Task: estimate the HISS result for interstitial O near the interface of amorphous Al2O3 on amorphous InGaZn4O7 (0.7 Å into the amorphous Al2O3 from interface 1, bonded to 1 Al + 3 Zn at charge +1, bonded to 1 Al + 1 Ga + 1 Zn at charge -2, Fermi level at the VBM of amorphous InGaZn4O7, against O2 molecules) (remark: one site in one model; not checked against measurements).
Answer: formation energy (charge -1) 3.25 eV

Q: What does r2SCAN+rVV10//rev-vdW-DF2 give for Al(N(CH3)2)(acac) adsorbed on Al/Cu-terminated η2-CuAl(001) (axes b < c < a) (acac: acetylacetonate) (remark: the same calculation in rev-vdW-DF2 missed its lab check)?
A: The formation energy (against Al(s), CH4(g), H2O(g), NH3(g) and H2(g)) is 3.37 eV.

Task: estimate the r2SCAN+rVV10//rev-vdW-DF2 result for Al adatom on Pt(111) (remark: the same calculation in rev-vdW-DF2 missed its lab check).
Answer: formation energy (against Al(s)) -1.67 eV

Task: estimate the HISS result for a Ga vacancy near the interface of pseudomorphic Al0.25Ga0.75N on GaN(0001) (3.6 Å into the GaN from interface 1, the Ga face, (0001), of GaN against Al0.25Ga0.75N, at a site bonded to 4 N, Fermi level at the VBM of GaN, against α-Ga) (remark: one site in one model; the defect moves or rebonds away from this site; a hybrid's energy for a metal is a doubtful reference; not checked against measurements).
Answer: formation energy (charge +3) 4.80 eV and formation energy (charge +2) 6.37 eV

Q: What does optB88-vdW//rev-vdW-DF2 give for a chemisorbed H atom on acac-modified Mo(110) (ligand density 2.3 nm⁻²) (1.75 nm² cell, acac: acetylacetonate) (remark: the same calculation in rev-vdW-DF2 missed its lab check on clean surfaces; the layer has a lower arrangement that the search missed)?
A: The formation energy (against H2(g)) is -0.51 eV.

Task: estimate the r2SCAN+rVV10//rev-vdW-DF2 result for CH3CH2CH2CH on Al-terminated Ni2Al3(10-11) (remark: the same calculation in rev-vdW-DF2 missed its lab check).
Answer: formation energy (against CH4(g) and H2(g)) 2.37 eV

Task: estimate the HSE result for interstitial O near the interface of amorphous HfO2 on amorphous Al2O3 (0.9 Å into the amorphous Al2O3 from interface 2, bonded to 2 O at charge +2, bonded to 2 Al + 2 Hf at charge -2, Fermi level at the VBM of amorphous HfO2, against O2 molecules) (remark: one site in one model; its depth differs with its charge; not checked against measurements).
Answer: formation energy (charge +2) -0.47 eV and formation energy (charge +1) 0.68 eV

Task: estimate the HSE result for a vacancy on the Si site near the interface of the ZrO2/SiO2 layers on Si(001) (1.7 Å into the Si from interface 1, the upper (001) face of Si against SiO2, at a site bonded to 4 Si, Fermi level at the VBM of Si, against Si) (remark: one site in one model; a nearby site is lower; a lower state of another sort isn't counted; includes a wider rearrangement of the stack; not converged with the cell's size; not checked against measurements).
Answer: formation energy (charge -2) 5.34 eV

Task: estimate the r²SCAN result for interstitial H near the interface of amorphous La2O3 on amorphous SiO2 (4.2 Å into the amorphous SiO2 from interface 1, bonded to 1 O at charge +1, bonded to 1 Si at charge -1, Fermi level at the VBM of amorphous La2O3, against H2 molecules) (remark: one site in one model; not checked against measurements).
Answer: formation energy (charge 0) 2.28 eV

Q: What does RPBE//rev-vdW-DF2 give for HCO on MeCp-covered Rh(111) (MeCp coverage 1.9 nm⁻²) (1.57 nm² cell) (remark: the same calculation in rev-vdW-DF2 missed its lab check on clean surfaces)?
A: The formation energy (against CH4(g), H2O(g) and H2(g)) is 1.97 eV.

Task: estimate the rev-vdW-DF2 result for OH* on hfac-precovered Ir(211) (1.6 hfac/nm²) (1.82 nm² cell, hfac: hexafluoroacetylacetonate) (remark: this method missed its lab check on clean surfaces).
Answer: formation energy (against H2O(g) and H2(g)) -0.65 eV

Task: estimate the rev-vdW-DF2 result for atomic H adsorbed on Al-terminated θ-CuAl2(001) precovered with 3.8 (Cp) per nm² (1.83 nm² cell) (remark: this method missed its lab check on clean surfaces; the surface itself rearranges; the search may have missed a lower arrangement of the layer).
Answer: formation energy (against H2(g)) -0.23 eV

Q: What does rev-vdW-DF2 give for Hf(cyclo[CCHCHCHCH])(NH)Cl adsorbed on Hf/N-terminated HfN(100) (remark: this method missed its lab check)?
A: The formation energy (against Hf(s), CH4(g), HCl(g), NH3(g) and H2(g)) is 0.26 eV.

Q: What does HSE give for one F atom replacing one O atom in amorphous In-Ga-Zn oxide (In:Ga:Zn atomic ratio 1:3:2) (mean over sites, Fermi level at the conduction band minimum, against ½F2 and ½O2) (remark: a learned potential made the glass; not checked against measurements)?
A: The formation energy (charge +1) is -0.28 eV.

Q: What does RPBE//rev-vdW-DF2 give for SiH2I adsorbate on delta-Ni2Si(100) indexed with b < a < c, Ni termination, precovered with Cl at 5.7 nm⁻² (1.05 nm² cell) (remark: the same calculation in rev-vdW-DF2 missed its lab check on clean surfaces)?
A: The formation energy (against SiH4(g), HI(g) and H2(g)) is -1.30 eV.

Q: What does optB88-vdW//rev-vdW-DF2 give for AlH(CH3) adsorbed on the Al/Co-terminated (110) surface of CoAl precovered with Al at 14.3 nm⁻² (0.91 nm² cell) (remark: the same calculation in rev-vdW-DF2 missed its lab check on clean surfaces)?
A: The formation energy (against Al(s) and CH4(g)) is -0.09 eV and the change in adsorption energy from the clean surface (positive if weaker) is 1.49 eV.

Q: What does RPBE//rev-vdW-DF2 give for Ru(chd) adsorbed on Al/Ru-terminated RuAl(110) (chd: 1,3-cyclohexadiene) (remark: the same calculation in rev-vdW-DF2 missed its lab check)?
A: The formation energy (against Ru(s), CH4(g) and H2(g)) is 7.30 eV.

Task: estimate the r2SCAN+rVV10//rev-vdW-DF2 result for Ni(tmeda)Cl adsorbed on Ni/Si-terminated NiSi(010) (axes b < a < c) (tmeda: tetramethylethylenediamine) (remark: the same calculation in rev-vdW-DF2 missed its lab check).
Answer: formation energy (against Ni(s), CH4(g), NH3(g), HCl(g) and H2(g)) 3.18 eV

Task: estimate the r2SCAN+rVV10//rev-vdW-DF2 result for adsorbed SiH3SiH2SiH2 on the Si-terminated (110) surface of Mo3Si at a preadsorbed Si coverage of 8.9 atoms nm⁻² (1.35 nm² cell) (remark: the same calculation in rev-vdW-DF2 missed its lab check on clean surfaces).
Answer: formation energy (against SiH4(g) and H2(g)) -0.90 eV

Task: estimate the r²SCAN result for V_O defect in the interface region of Al2SiO5 on GaN(0001) (3.0 Å into the amorphous Al2SiO5 from interface 1, the Ga face, (0001), of GaN against Al2SiO5, at a site bonded to 1 Al + 1 Si, Fermi level at the VBM of GaN, against O2 molecules) (remark: one site in one model; includes a wider rearrangement of the stack; not converged with the cell's size; a lower structure may be missing; not checked against measurements).
Answer: formation energy (charge +2) 2.37 eV

Task: estimate the HSE06 (relaxed in HSE06) result for interstitial Cl in amorphous InGaZnO4 (cooled at 3 K/ps) (mean over sites, Fermi level at the conduction band minimum, against ½Cl2) (remark: a learned potential made the glass; not checked against measurements).
Answer: formation energy (charge -1) -0.67 eV

Task: estimate the r2SCAN+rVV10//rev-vdW-DF2 result for atomic H adsorbed on Co/Si-terminated CoSi(100) precovered with 1.3 iPr-amd per nm² (1.56 nm² cell, iPr-amd: N,N'-diisopropylacetamidinate) (remark: the same calculation in rev-vdW-DF2 missed its lab check on clean surfaces; the slab's lower magnetic state isn't used).
Answer: formation energy (against H2(g)) -0.33 eV

Task: estimate the optB88-vdW//rev-vdW-DF2 result for atomic H adsorbed on Ru/Si-terminated CsCl-type RuSi(110) precovered with 10.3 Si per nm² (0.97 nm² cell) (remark: the same calculation in rev-vdW-DF2 missed its lab check on clean surfaces).
Answer: formation energy (against H2(g)) -0.32 eV and change in adsorption energy from the clean surface (positive if weaker) -0.13 eV

Q: What does HSE06 (relaxed in HSE06) give for a single H₂O (molecular or dissociated into 2 OH) in a-GaZnO (Ga:Zn = 2:1) (at a site beside a void where it rests at charge 0 as a whole molecule, with O bonded to Zn at 2.05 Å, Fermi level at the conduction band minimum, against water vapour) (remark: a learned potential made the glass; not checked against measurements, and a related check on crystals missed; without dispersion; one site in one model)?
A: The formation energy (charge 0) is -0.63 eV.